DFT results

a-W0.4Ni0.3B0.1P0.2
functional: r2SCAN
remark: a learned potential made the glass; not converged
thermopower at 300 K: 4.2 μV/K

a-Au15Ni44P25Pt16
functional: r2SCAN
remark: a learned potential made the glass; not converged
thermopower at 300 K: -1.4 μV/K

a-Si27Ti43Zr30
functional: r2SCAN
remark: a learned potential made the glass; not converged
thermopower at 300 K: 2.0 μV/K

a-Ni0.7B0.3
functional: r2SCAN
remark: a learned potential made the glass; not converged
thermopower at 300 K: 3.1 μV/K

a-B25Ti16Zr59
functional: r2SCAN
remark: a learned potential made the glass; not converged
thermopower at 300 K: 1.6 μV/K

amorphous Ni63Ti21P16
functional: r2SCAN
remark: a learned potential made the glass; not converged
thermopower at 300 K: 3.8 μV/K

amorphous W56Cu39P5
functional: r2SCAN
remark: a learned potential made the glass; some cells are partly ordered; not converged
thermopower at 300 K: -0.3 μV/K

amorphous Ni50W30B20
functional: r2SCAN
remark: a learned potential made the glass; not converged
thermopower at 300 K: 1.4 μV/K

non-crystalline N38Zr62
functional: r2SCAN
remark: a learned potential made the glass; some cells are partly ordered; not converged
thermopower at 300 K: 1.5 μV/K

a-B31Ta20Ti49
functional: r2SCAN
remark: a learned potential made the glass; not converged
thermopower at 300 K: 0.3 μV/K

amorphous Zr50B31Al19
functional: r2SCAN
remark: a learned potential made the glass; not converged
thermopower at 300 K: 0.9 μV/K

a-Ni65Zn35
functional: r2SCAN
remark: a learned potential made the glass; some cells are partly ordered; not converged
thermopower at 300 K: -11.5 μV/K

a-W0.7Si0.3
functional: r2SCAN
remark: a learned potential made the glass; not converged
thermopower at 300 K: -1.8 μV/K

a-Cu64P23Ti13
functional: r2SCAN
remark: a learned potential made the glass; the alloy has partly unmixed; not converged
thermopower at 300 K: -2.3 μV/K

amorphous Cu50Mo50
functional: r2SCAN
remark: a learned potential made the glass; the alloy has partly unmixed; some cells are partly ordered; not converged
thermopower at 300 K: 3.0 μV/K

amorphous W72Ti28
functional: r2SCAN
remark: a learned potential made the glass; some cells are partly ordered; not converged
thermopower at 300 K: 1.2 μV/K

a-Si5W28Zr67
functional: r2SCAN
remark: a learned potential made the glass; not converged
thermopower at 300 K: 2.6 μV/K

a-W33Zr67
functional: r2SCAN
remark: a learned potential made the glass; some cells are partly ordered; not converged
thermopower at 300 K: 1.4 μV/K

a-Ir22Ni67Ta11
functional: r2SCAN
remark: a learned potential made the glass; some cells are partly ordered; not converged
thermopower at 300 K: 2.8 μV/K

non-crystalline Mo57N24Zn19
functional: r2SCAN
remark: a learned potential made the glass; not converged
thermopower at 300 K: -0.6 μV/K

amorphous Zr63Ti24Al13
functional: r2SCAN
remark: a learned potential made the glass; not converged
thermopower at 300 K: 1.7 μV/K

non-crystalline N38W62
functional: r2SCAN
remark: a learned potential made the glass; not converged
thermopower at 300 K: -3.3 μV/K

a-Ni55P23Ta17W5
functional: r2SCAN
remark: a learned potential made the glass; not converged
thermopower at 300 K: 2.2 μV/K

a-Ni10Ta46Ti44
functional: r2SCAN
remark: a learned potential made the glass; some cells are partly ordered; not converged
thermopower at 300 K: 3.9 μV/K